DFT results

With transition-state theory on rev-vdW-DF2//r²SCAN+rVV10, we obtain for the reaction [C5H7O2]* + WCl5 → Cl* + [C5H7O2]WCl4* at a full inhibitor layer of acetylacetone (enol) (bound by Hacac → C5H7O2* + ½ H2; 2.7 per nm²) on bare W(110) (1.48 nm² cell, gas at 10 Pa) (remark: not checked against measurements; from a constrained structure, not a true saddle; the top may be a constrained point on the way into the layer; with estimated vibrations) a log10 of the reverse rate constant in s⁻¹ (400 °C) of 6.9.